Calculated properties

| Crystal | Symmetry | Case | Functional | Remark | Result |
|---|---|---|---|---|---|
| isolated Sn atom on free-standing monolayer 1H-MoS₂ with one Re-for-Mo substitution | - | - | r2SCAN+rVV10 | this method missed its lab check; a lower state that displaces an atom of the sheet isn't counted | depth of the deepest binding site below the free-atom energy (positive if bound) 1.24 eV; ΔE at the most stable site vs. bulk Sn 2.15 eV; ΔE_min (ref. adatom on pristine sheet) -0.05 eV |
| monoclinic HfO₂ | #14 | Si–Si defect pair (Si_Hf–Si_Hf), charge -1, spin 1/2, about C1 symmetry, nucleus: O with 3 Hf at 2.11 to 2.21 Å, 2.59 Å from the atom with the most spin | PBEsol on HSE06 geometries | this charge is never the stable one | a_iso(¹⁷O) -35.8 MHz; A_dip(¹⁷O) (A∥ = A_iso + 2A_dip) -6.38 MHz; oxygen-17 quadrupole coupling constant (QCC) 0.82 MHz; Voronoi atomic spin population ρ 0.061 electrons |
| amorphous SiO2 on amorphous InGaZnO4 (model 2) | - | Si atom (bonded to 4 O at 1.60 to 1.80 Å; 3.3 Å from the defect's centre; 1.6 Å into the amorphous SiO2 from the interface) at an O vacancy with added H (charge +3; 0.3 Å into the amorphous InGaZnO4 from the interface) in a stack | r2SCAN ΔSCF on HSE06 geometries | atoms' shifts narrowly missed their lab check; one small model of the interface; includes a wider rearrangement of the stack; atoms move off their sites; the passivant doesn't stay bonded at the defect; the frozen core made Si's shifts 12% too large in test molecules | Si 2p core-level shift relative to the same atom in the defect-free structure 1.54 eV |
| reactant complex of the gas-phase oxidative addition Ru(chd)(CO)2 + HBr → RuH(chd)Br(CO)2 | - | singlet; chd: 1,3-cyclohexadiene | ωB97M-V//ωB97X-D3(BJ) | not checked against measurements | relative enthalpy at 298 K (vs. separated reactants) -50.0 kJ/mol |
| gaseous Pt(CO)3(PMe3) | - | name: tricarbonyl(trimethylphosphine)platinum | r2SCAN-D4//ωB97X-D3(BJ) | not checked against measurements | vertical ionization energy 7.69 eV; ionization energy (adiabatic) 7.16 eV; electron affinity (adiabatic, anion in loosely held pieces) 0.64 eV; vertical photodetachment energy of the anion (loosely associated fragments) 1.77 eV |
| wurtzite-type ZnO with sodium substituted on 4.17% and gallium on 4.17% of the cation sites | - | stress-free, single Zn₄₄Na₂Ga₂O₄₈ special quasirandom structure, collective polarization reversal through the hexagonal-BN-like intermediate | r2SCAN+rVV10 | - | mean anion displacement relative to the cations 1.248 Å; average dynamical charge per anion along the switching path -2.00 e |
| a-In-Zn-O (cation ratio In:Zn = 1:5) | - | quenched sample no. 6, free of defects | r2SCAN ΔSCF | such values missed their lab check; a learned potential made the glass | change in mean BE(O 1s) − mean BE(In 3d) vs. crystalline In₂O₃ 0.07 eV; change in mean BE(O 1s) − mean BE(Zn 2p) vs. crystalline ZnO -0.57 eV |
| a-In-Ga-O (cation ratio In:Ga = 1:1) | - | Ga atom (neighbours O at 1.88, 1.90, 1.91 and 2.03 Å; H at 1.67 Å; nearest metal In at 2.94 Å; 1.67 Å from the defect) at an O vacancy with one H 2.1 Å away (charge -1; as H on metal; the missing O was bonded to 1 In and 2 Ga; the metals nearest to the vacant site are Ga at 1.4 Å, In at 1.7 Å, Ga at 2.5 Å, Ga at 3.4 Å and Ga at 3.4 Å) | LAK on r2SCAN geometries | such values missed their lab check; a learned potential made the glass; the structure isn't a minimum in HSE06; metals trap two of the electrons, and in HSE06 such forms are almost never as stable as charge +1 | ⁷¹Ga C_Q 19.3 MHz; EFG asymmetry parameter η 0.50 |
| HfZrO₄ | #7 | C–Ti defect pair (C_O–Ti_Hf), polar orthorhombic phase, Hf and Zr in alternate (001) planes, charge +1, spin 1/2, on the O site with 2 Hf and 1 Zr at a mean 2.11 Å, about C1 symmetry, nucleus: Ti with 6 O at 1.96 to 2.33 Å and 1 C at 2.02 Å, part of the defect, 2.02 Å from the atom with the most spin | r2SCAN on HSE06 geometries | transition-metal guests' couplings missed their lab check; this charge is never the stable one; the orbital term is left out, and may be large; in a test radical the isotropic part was over 25% off the all-electron value | dipolar hyperfine constant T for ⁴⁷Ti (A∥ = a_iso + 2T) 0.28 MHz |
| Si(100)-(2×1):F with one F per dimer Si atom | - | one impact of a neutral 25 eV H atom, perpendicular incidence, target point 0.1 Å from the highest Si, line 0.59 Å from F lying 1.5 Å above the top and 0.10 Å from Si lying at the top, substrate at 0 K, snapshot at the projectile's force maximum | r2SCAN molecular dynamics | the pseudopotentials make the closest collision's repulsion too low; one trajectory, not a mean | projectile–Si nearest-neighbor distance 0.74 Å; instantaneous projectile kinetic energy 4.64 eV |
| SiO₂-on-silicon system with (001) substrate orientation | - | regular Si-Si bond with added H (charge -1; 0.3 Å into the amorphous SiO2 from the interface; nearest its centre are Si at 1.4 Å, Si at 1.8 Å and O at 1.9 Å) in a stack | PBEsol on HSE06 geometries | atoms' shifts narrowly missed their lab check; one small model of the interface; the passivant doesn't stay bonded at the defect | initial-state Si 2p BE with the defect minus that without it, for one atom 1.4 Å from the defect center -0.37 eV; initial-state Si 2p BE with the defect minus that without it, for one atom 1.8 Å from the defect center -0.36 eV; initial-state O 1s BE with the defect minus that without it, for one atom 1.9 Å from the defect center -0.42 eV; initial-state O 1s BE with the defect minus that without it, for one atom 2.3 Å from the defect center -0.38 eV; initial-state Si 2p BE with the defect minus that without it, for one atom 2.5 Å from the defect center -0.50 eV; initial-state O 1s BE with the defect minus that without it, for one atom 2.8 Å from the defect center -0.33 eV |
| gas-phase dissociative ionization e⁻ + ScCp2Br → ScCp2 + Br⁺ + 2 e⁻ | - | - | r2SCAN-D4//ωB97X-D3(BJ) | not checked against measurements | thermochemical threshold at 0 K 16.25 eV |
| quartz (SiO₂) | #154 | Sn–Cu defect pair (Sn_Si–Cuᵢ), charge +2, spin 1/2, about C1 symmetry, nucleus: O with 2 Si at 1.68 Å and 1 Cu at 1.91 Å, 1.91 Å from the atom with the most spin | r2SCAN on HSE06 geometries | in a test radical the isotropic part was over 25% off the all-electron value | a_iso(¹⁷O) -31.4 MHz; A_dip(¹⁷O) (A∥ = A_iso + 2A_dip) -11.5 MHz |
| aqueous [Ag(C2H7NO)(OH)] | - | linear, singlet, ligand bound by 1 amine N, protonated at alcohol O; ligand, in any protonation state: ethanolamine | B3LYP-D4/C-PCM with no outer waters | - | internuclear distance between the most positively charged H and the O bonded to it 0.970 Å; zero-point energy correction 294.1 kJ/mol; coordination number of Ag 2 |
| GaN | - | F–In defect pair (F_N–In_Ga), charge +1, spin 1/2, about Cs symmetry, nucleus: Ga with 4 N at 1.93 to 1.97 Å, 5.52 Å from the atom with the most spin, mean of 2 alike | r2SCAN on HSE06 geometries | this charge is never the stable one | ⁶⁹Ga nuclear quadrupole coupling eQV_zz/h 8.42 MHz; Voronoi atomic spin population ρ 0.003 electrons |
| amorphous In-Ga-Zn oxide (In:Ga:Zn = 3:1:1) | - | Zn atom (bonded to 5 O; to 4 O without the defect; 3.70 Å from the defect) at an O vacancy holding one H (charge -1; as H on metal; the missing O was bonded to 3 In and 1 Ga; nearest metals Ga at 1.6 Å, In at 1.8 Å, In at 2.3 Å, In at 2.7 Å and In at 3.4 Å) | LAK on r2SCAN geometries | such values missed their lab check; a learned potential made the glass; metals trap two of the electrons, and in HSE06 such forms are almost never as stable as charge +1 | ⁶⁷Zn NMR quadrupolar coupling parameter C_Q 32.1 MHz |
| 4H-SiC | #186 | P–F defect pair (P_Si–Fᵢ), 4H polytype, charge +1, spin 1/2, on the quasi-cubic site of Si, about C1 symmetry, nucleus: C with 4 Si at 1.87 to 1.89 Å, 2.68 Å from the atom with the most spin | hybrid DFT (HSE06) | this charge is never the stable one | smallest-magnitude principal value of the ¹³C hyperfine tensor 31.7 MHz; ¹³C hyperfine tensor eigenvalue with the second-largest absolute value 31.9 MHz; largest-magnitude principal component of the carbon-13 HFC tensor 49.8 MHz; core polarisation term of the ¹³C isotropic HFCC -5.64 MHz |
| formation of CH₃GeH₂SiH(CH₃)CH₃ from SiH(CH₃)₃ and GeH₂ via gas-phase insertion | - | - | PW6B95-D3(BJ)//ωB97X-D3(BJ) | the same calculation in ωB97M-V missed its lab check on activation energies | enthalpy of activation at 298 K (singlet pathway, from separated reactants) 60.0 kJ/mol |
| cubic diamond (C) | - | Hg substitutional (Hg_C), charge +1, spin 3/2, about Td symmetry, nucleus: C with 4 C at 1.52 to 1.54 Å, 3.66 Å from the atom with the most spin, mean of 12 alike | r2SCAN on HSE06 geometries | in a test radical the isotropic part was over 25% off the all-electron value | ¹³C isotropic hyperfine parameter a_iso 2.60 MHz; ¹³C anisotropic hyperfine parameter b (A∥ = a + 2b) 0.61 MHz |
| a-In-Zn-O (cation ratio In:Zn = 1:2) | - | nearest metal to an H on metal at an O vacancy holding two H (charge +2) | r2SCAN ΔSCF | not checked against measurements; a learned potential made the glass | 1σ spread of the Zn 2p core-level binding-energy shift over 6 sites where that atom is Zn 0.12 eV |
| Zr | #194 | Os diffusion by exchange with a vacancy, on the Zr sublattice, in a pair with one Zr vacancy | DFT (r2SCAN) | - | magnetic moment of Os at the transition state 0 μB; defect relaxation volume in the saddle-point configuration -18.7 Å^3; minimum Os-Zr distance at the transition state 2.55 Å |
| gas-phase conversion of Ta(NH₂)₂Cl₃ to Ta(NH₂)₃Cl₂ via protonolysis by NH₃ with release of HCl | - | - | transition-state theory with Eckart tunneling on CCSD(T)//ωB97X-D3(BJ) | the same calculation in ωB97M-V missed its lab check on rates; its basis overbinds saddles with such heavy atoms, so the barrier is probably too low | log10 k at 100 °C (high-pressure limit, k in cm³ molecule⁻¹ s⁻¹) -19.6; log10 k at 200 °C (high-pressure limit, k in cm³ molecule⁻¹ s⁻¹) -18.4; log10 k at 300 °C (high-pressure limit, k in cm³ molecule⁻¹ s⁻¹) -17.5; log10 k at 400 °C (high-pressure limit, k in cm³ molecule⁻¹ s⁻¹) -16.9 |
| a-In-Zn-O (cation ratio In:Zn = 2:1) | - | O atom (bonded to 2 In and 1 Zn; to 3 In and 1 Zn without the defect; 3.92 Å from the defect) at interstitial H (charge +1; as a hydroxyl; nearest metals Zn at 2.3 Å, Zn at 2.4 Å, In at 2.7 Å, Zn at 2.9 Å and In at 2.9 Å) | HSE06 on r2SCAN geometries | such values missed their lab check; a learned potential made the glass | ¹⁷O C_Q 2.62 MHz |
| HfC | #225 | diffusion of interstitial F, F on the C sublattice in equilibrium, displaced C ejected, ambient 1 bar of F₂, dilute-limit, compound formation neglected | PBEsol + harmonic transition-state theory on rescaled r2SCAN geometries and vibrations | not checked against measurements; reaching this path from the most stable site may cost more | log₁₀[Φ/(atoms m⁻¹ s⁻¹)] at 100 °C -25.7; log₁₀[Φ/(atoms m⁻¹ s⁻¹)] at 400 °C -6.1; log₁₀[Φ/(atoms m⁻¹ s⁻¹)] at 800 °C 3.0 |
| CH₃/N(CH₃)₂-covered tetragonal MoSi₂(112) (Si-terminated, 4.0 N(CH₃)₂/nm²) | - | slab area 1.24 × 10⁻¹⁴ cm² per cell | optB88-vdW//rev-vdW-DF2 | the same calculation in rev-vdW-DF2 missed its lab check on clean surfaces | adsorption energy ΔE_ads (exothermic negative) -2.41 eV; adsorption energy penalty vs. the clean surface (positive = weaker binding) 0.41 eV |
| amorphous InGaZnO4 of low density (5.53 g/cm³) | - | Ga atom (neighbours O at 1.84, 1.84, 1.84 and 1.85 Å; nearest metal Zn at 2.98 Å; 3.2 Å from the defect) at interstitial H (charge +1; as a hydroxyl; nearest metals In at 2.7 Å, In at 2.8 Å, In at 3.0 Å, Ga at 3.2 Å and Ga at 3.3 Å) | HSE06 on r2SCAN geometries | such values missed their lab check; a learned potential made the glass; includes a lasting rearrangement of the glass; the sign means little, as η is near 1 | ⁷¹Ga C_Q 13.9 MHz; EFG asymmetry parameter η 0.93 |
| Hf₀.₅Zr₀.₅O₂ with the monoclinic P21/c structure and dual cation substitution by Mg (6.25%) and Nb (12.5%) | - | fully relaxed Hf₁₃Zr₁₃Nb₄Mg₂O₆₄ supercell, one special quasi-random structure | hybrid DFT (HSE06) | not checked against measurements | minimum pseudocubic lattice parameter 5.105 Å; intermediate pseudocubic lattice parameter 5.160 Å; pseudocubic long-axis length 5.290 Å |
| amorphous multicomponent oxide with In, Ga and Zn cations in a mole ratio of 2:3:1 | - | O atom (neighbours Ga at 1.81 Å (which has 4 O), Ga at 1.97 Å (6 O), In at 2.16 Å (6 O)), no defects, quench #4, broadening = 1 eV, energy calibrated to expt. ZnO peak | LAK with a full core hole on r2SCAN geometries | such values missed their lab check; a learned potential made the glass | leading-edge position of the O K-edge XAS at σ_abs = 0.25 Mb 532.16 eV; O K-edge XAS centroid (528–548 eV) 538.63 eV; location of the 1st of 2 maxima in the O K-edge absorption cross-section 534.9 eV; E_peak (O K-edge XAS, 2nd of 2 peaks) 538.6 eV |
| Ge(100)-(2×1):H (one H on each dimer atom) with 4.7 H per nm² replaced by Cl | - | periodic surface cell, 1.28 nm² in area | r2SCAN+rVV10 | this method missed its lab check on level shifts | VBM of the upper half of the slab vs. vacuum -6.19 eV; E_CBM − E_vac for the slab's top half -4.81 eV |
| amorphous In-Zn oxide (In:Zn = 5:1) | - | O atom (bonded to 3 In and 1 Zn; 3.20 Å from the defect) at an O vacancy (charge 0; the missing O was bonded to 3 In; nearest metals In at 1.8 Å, In at 1.9 Å, In at 2.4 Å, Zn at 3.0 Å and In at 3.8 Å) | LAK on r2SCAN geometries | such values missed their lab check; a learned potential made the glass; the sign means little, as η is near 1 | ¹⁷O C_Q 0.99 MHz |
| clean Si-Co-Si trilayer-terminated CoSi₂(111) | - | Hf atom (bonded to 4 I, and to Co and 3 Si of the surface) of intact adsorbed HfI4, coverage = 0.91/nm2 | r2SCAN on r2SCAN+rVV10 geometries | at best metastable, as a reacted form is lower | ground-state Bader charge of Hf 1.84 e; Bader charge of Hf with the core hole (hole charge included) 1.40 e; screening electrons gained by the adsorbate with the core hole (Bader count, which overstates charge transfer) 1.16 |
| amorphous multicomponent oxide with In, Ga and Zn cations in a mole ratio of 1:2:1 | - | Ga atom (bonded to 4 O at 1.80 to 1.86 Å), quenched sample no. 8, free of defects | LAK on r2SCAN geometries | such values missed their lab check; a learned potential made the glass | ⁷¹Ga C_Q -14.2 MHz |